Crystal & Space group & Theory & Result \\
\hline
CdGa4As4S & R3m & r²SCAN & volume 23.2 Å³ per atom \\
mercury indium selenide (HgIn2Se4) & I-4 & r2SCAN+rVV10 & formation energy -0.58 eV per atom \\
TlFeF6(11-20) & R-3 & r2SCAN+U & surface energy 0.63 J/m² \\
Bi2Ge3Se6 & R3m & rev-vdW-DF2 & net magnetic moment 0.00 μB per atom \\